Task: estimate the r²SCAN result for the ZrGa₂Al (001) surface in I4/mmm.
Answer: γ_surf 1.47 J/m2

Q: What does PBEsol give for ⅔ H + ⅓ SH on diamond (111) (remark: counted from the hydrogen-terminated face)?
A: The additional surface stress is -0.978 N/m.